Computed values

a (110)-oriented tetragonal Pd4Te surface (P-421c) (film thickness 3.8 Å) was studied in hybrid DFT (HSE06), where its density of states within about 0.2 eV of the Fermi energy equals 0.478 states/eV per atom.